Calculated properties

At the r2SCAN level, an O atom (bonded to 2 Ga and 1 Zn; 2.91 Å from the defect) at interstitial H (charge -1; as H on metal; nearest metals Ga at 1.6 Å, Ga at 2.6 Å, In at 2.7 Å, Zn at 2.9 Å and Ga at 3.0 Å) in InGaZnO4 in the amorphous state (remark: not checked against measurements; a learned potential made the glass; usually not the lowest form at this charge; without the cell's charged background, about 0.2 eV higher per unit of positive charge; with the core hole its sign may differ) shows an initial-state O 1s core-level binding energy shift relative to the O average in the defect-free film of -0.22 eV and an initial-state oxygen 1s core-electron binding energy minus that of the same atom without the defect of -0.20 eV.